Computed values

Crystal & Space group & Case & Method & QE (λ = 940 nm) [%] & η × f$_{3dB}$ [GHz] \\
\hline
CsBeSbSe3 & P21/c & wavelength: 940, thickness: 600, diameter: 5, bias: 1.2, gap: HSE06, bands: hse06 & a photodiode's simulation (drift-diffusion, with HSE06's gap and carriers and r2SCAN+rVV10's spectrum) & 0.00 & 0.00 \\
Ag$_2$HgGeSeS$_3$ & No. 7 & wavelength: 940, thickness: 600, diameter: 5, bias: 1.2, gap: HSE06, bands: hse06 & a photodiode's simulation (drift-diffusion, with HSE06's gap and carriers and r2SCAN+rVV10's spectrum) & 0.00 & 0.00 \\